First-principles data

formula, case, theory, initial length of the H–N bond to the surface [Å], Bader charge on the kicked H atom before the kick [e], average Bader charge on the bonded N neighbours prior to recoil [e]
β-Si3N4(0001) slab with 6.0 F atoms and 6.0 NH groups per nm², "recoil ejection of H from the surface, kick 25° from the outward normal at a random open azimuth to the H atom, which has 1 H-N bond to the surface and lies 0.45 Å below the highest atom, 1.50 nm² cell at 0 K", DFT (r2SCAN), 1.02, 0.48, -1.99